With LAK on r2SCAN geometries, we obtain for an O atom (bonded to 3 In and 1 Zn; 3.26 Å from the defect) at interstitial H (charge +1; as a hydroxyl; nearest metals Zn at 2.2 Å, In at 2.6 Å, In at 2.7 Å, In at 2.7 Å and In at 2.9 Å) in amorphous In-Zn-O with In:Zn = 1:1 (remark: such values missed their lab check; a learned potential made the glass) a ¹⁷O quadrupolar coupling constant C_Q of -1.82 MHz. With r2SCAN with semicore states, we obtain for an O atom (bonded to 3 In at 2.04 to 2.14 Å) in amorphous indium gallium zinc oxide with an atomic ratio of In:Ga:Zn = 3:2:1 (pristine, quenched model 8) (remark: such values missed their lab check; a learned potential made the glass) a ¹⁷O quadrupolar coupling constant C_Q of 4.88 MHz. With r2SCAN with semicore states, we obtain for an O atom (bonded to 4 Ga at 1.89 to 2.27 Å) in amorphous In-Ga-O with In:Ga = 1:5 (pristine, quenched model 5) (remark: such values missed their lab check; a learned potential made the glass; the sign means little, as η is near 1) a ¹⁷O quadrupolar coupling constant C_Q of 3.50 MHz. With HSE06 on r2SCAN geometries, we obtain for an O atom (bonded to 2 In and 1 Ga; 3.16 Å from the defect) at interstitial H (charge -1; as H on metal; nearest metals In at 1.8 Å, In at 2.3 Å, Ga at 2.4 Å, Ga at 2.6 Å and Ga at 2.9 Å) in amorphous In-Ga oxide (In:Ga = 3:1) (remark: such values missed their lab check; a learned potential made the glass; it may ionize in a larger cell; usually not the lowest form at this charge) a ¹⁷O quadrupolar coupling constant C_Q of 4.93 MHz. Calculations on an O atom (bonded to 2 Ga and 1 Zn; 3.28 Å from the defect) at an O vacancy (charge 0; the missing O was bonded to 3 Ga; nearest metals Ga at 1.4 Å, Ga at 1.6 Å, Ga at 2.6 Å, Ga at 3.3 Å and Ga at 3.3 Å) in amorphous Ga-Zn oxide (Ga:Zn = 5:1) with r²SCAN (remark: such values missed their lab check; a learned potential made the glass; includes a lasting rearrangement of the glass) yield a ¹⁷O quadrupolar coupling constant C_Q of 5.30 MHz and an asymmetry ηQ of the quadrupole coupling tensor of 0.70. With HSE06 on r2SCAN geometries, we obtain for an O atom (bonded to 1 In and 2 Ga; 2.98 Å from the defect) at an O vacancy (charge 0; the missing O was bonded to 1 In and 2 Ga; nearest metals Ga at 1.7 Å, Ga at 1.8 Å, In at 2.6 Å, In at 3.2 Å and Zn at 3.5 Å) in amorphous indium gallium zinc oxide with an atomic ratio of In:Ga:Zn = 2:3:1 (remark: such values missed their lab check; a learned potential made the glass) a ¹⁷O quadrupolar coupling constant C_Q of 4.41 MHz. With LAK on r2SCAN geometries, we obtain for an O atom (bonded to 4 Zn; to 5 Zn without the defect; 2.99 Å from the defect) at interstitial H (charge +1; as a hydroxyl; nearest metals Zn at 2.4 Å, Zn at 2.5 Å, Zn at 2.6 Å, Zn at 2.8 Å and Zn at 2.8 Å) in amorphous Ga-Zn-O with Ga:Zn = 1:5 (remark: such values missed their lab check; a learned potential made the glass) a ¹⁷O quadrupolar coupling constant C_Q of 2.57 MHz. With LAK on r2SCAN geometries, we obtain for an O atom (bonded to 3 In and 1 Zn at 1.98 to 2.52 Å) in amorphous In-Zn-O with In:Zn = 2:1 (pristine, quenched model 8) (remark: such values missed their lab check; a learned potential made the glass) a ¹⁷O quadrupolar coupling constant C_Q of -2.70 MHz. With HSE06 on r2SCAN geometries, we obtain for an O atom (bonded to 2 Ga and 2 Zn; 3.57 Å from the defect) at an O vacancy holding two H (charge +2; as one H on metal and a hydroxyl; the missing O was bonded to 2 Ga and 1 Zn; nearest metals Ga at 1.5 Å, Zn at 2.4 Å, Ga at 2.5 Å, Zn at 3.1 Å and Zn at 3.3 Å) in amorphous Ga-Zn-O with Ga:Zn = 1:1 (remark: such values missed their lab check; a learned potential made the glass) a ¹⁷O quadrupolar coupling constant C_Q of 2.53 MHz. Calculations on an O atom (bonded to 2 Ga and 2 Zn; 3.40 Å from the defect) at an O vacancy with one H 2.3 Å away (charge -1; as H on metal; the missing O was bonded to 2 Ga and 1 Zn; the metals nearest to the vacant site are Zn at 1.2 Å, Ga at 1.7 Å, Ga at 2.5 Å, Ga at 3.0 Å and Ga at 3.1 Å) in amorphous Ga-Zn-O with Ga:Zn = 2:1 with r²SCAN (remark: such values missed their lab check; a learned potential made the glass; metals trap two of the electrons) yield a ¹⁷O quadrupolar coupling constant C_Q of -2.93 MHz and an asymmetry ηQ of the quadrupole coupling tensor of 0.25. With r²SCAN, we obtain for an O atom (bonded to 3 In; 3.89 Å from the defect) at interstitial H (charge -1; as a hydroxyl; nearest metals In at 2.5 Å, In at 2.7 Å, In at 2.8 Å, Ga at 2.8 Å and Ga at 2.9 Å) in amorphous indium gallium zinc oxide with an atomic ratio of In:Ga:Zn = 10:1:1 (remark: such values missed their lab check; a learned potential made the glass; it may ionize in a larger cell; metals trap two of the electrons, and in HSE06 such forms are almost never as stable as charge +1) a ¹⁷O quadrupolar coupling constant C_Q of 4.04 MHz and an asymmetry ηQ of the quadrupole coupling tensor of 0.47. Calculations on an O atom (bonded to 4 In; to 3 In without the defect; 2.40 Å from the defect) at an O vacancy (charge +2; the missing O was bonded to 3 In; nearest metals In at 2.0 Å, In at 2.1 Å, In at 2.2 Å, In at 3.4 Å and In at 3.6 Å) in amorphous form of In2O3 with r²SCAN (remark: such values missed their lab check; a learned potential made the glass) yield a ¹⁷O quadrupolar coupling constant C_Q of 4.51 MHz and an asymmetry ηQ of the quadrupole coupling tensor of 0.20.